Simulation summary

CoNi (P-6m2), (11-20) surface, 7.3 Å film | DFT-PBEsol | average nearest-neighbor distance ⟨dNN⟩ 2.370 Å | film thickness measured between the outermost atomic centers 5.983 Å | minimum distance between any two atoms 2.354 Å
W2Mo2Se3Te5 (Pm), As substituting for Te (site 3 of 5), 1 in 10 | SevenNet-l3i5 (machine-learned potential) (remark: doubtful: it includes the strain energy of another functional's geometry) | substitution energy E_sub 0.23 eV
WSTe, atomically thin sheet | HSE06@PBE | theoretical bandgap 1.78 eV
rhombohedral PbSiAs₂ (R3m), Al_Si, biaxially strained by -1.5% in the ordered crystal's own (0001) plane, 1 out of 7 | DFT (LDA) (remark: doubtful) | net μ_spin per cell 0.000 Bohr magnetons | largest atomic spin magnetic moment 0.000 Bohr magnetons
trigonal ordered Sc₀.₅Ga₀.₅N (P3m1) | PET-OMAD-S (machine-learned potential) | heat of formation -1.15 eV per atom
orthorhombic Sr₄MgZnN₄ (100) (Cmmm), thickness t = 8.1 Å | PET-MAD-S 1.6+D3(BJ) (machine-learned potential) | surface energy γ 0.68 J m-2
triclinic Te₁₁Se (P1), neutral Se_Te (site 1 of 6), 36-atom supercell, Te-rich conditions | DFT-PBEsol (remark: doubtful) | ΔEf -0.13 eV
orthorhombic BaScO₂I (Cmcm), neutral V_O, 30 atoms per supercell, pure elements as reference | DFT-PBE (remark: doubtful: it includes the strain energy of another functional's geometry) | ΔEf 5.98 eV
tetragonal PtCoAl (100) (I4mm), thickness t = 6.9 Å | DFT-PBEsol | average nearest-neighbor distance ⟨dNN⟩ 2.405 Å | film thickness measured between the outermost atomic centers 6.022 Å | minimum distance between any two atoms 2.215 Å
Au, Co_Au, substituted fraction x = 1/27 | vdW-DF | average DOS within approximately ±0.4 eV of the Fermi level 0.422 states/eV per atom | electron spin polarization in an energy window around EF -23.02 % | net μ_spin per cell 2.012 Bohr magnetons | largest atomic spin magnetic moment 1.916 Bohr magnetons
MgCd4O5 (C2/m), In substituting for Cd (site 2 of 2), 1 in 12 | DFT-PBEsol | average DOS within approximately ±0.4 eV of the Fermi level 0.044 states/eV per atom
monoclinic Rh₂CoNi₂Al₅ (C2/m) | DFT-PBEsol (remark: without LO-TO splitting) | ω_max(Γ) 381 1/cm